Computed values

At the DFT-r2SCAN level, InCuAl2O4 in P-6m2 shows a volume of 11 Å³ per atom.
At the HSE06+D3 level, H3Se2 in P1 (at 4 GPa) shows a volume of 14 Å³ per atom.
At the MACE-MPA-0 (machine-learned potential) level, CaInCuS3 in Cmcm shows a volume of 20 Å³ per atom.
According to DFT-PBEsol, TiMoP2 in P63/mmc has a volume of 14 Å³ per atom.